Simulation summary

Compound & Space group & Case & Method & Result \\
\hline
tetragonal Y$_{5}$CoHg$_{4}$ & #123 & at 2 gigapascals & r²SCAN & density of states within about 0.2 eV of the Fermi energy 0.642 states/eV per atom; spin polarization near the Fermi level 1.70 % \\
half-Heusler ErNiSb & #216 & - & r²SCAN & density of states within about 0.2 eV of the Fermi energy 1.986 states/eV per atom; mean Fermi velocity ⟨v$_{F}$⟩ 0.163 10⁵ m/s; spin polarization near the Fermi level -99.22 %; largest atomic spin magnetic moment 2.946 μB \\